Simulation summary

Within PET-OMat-S+D3(BJ) (machine-learned potential), BiSbSeTe2 in Pm (remark: without LO-TO splitting) is found to have a highest Γ-point phonon frequency of 167 cm⁻¹.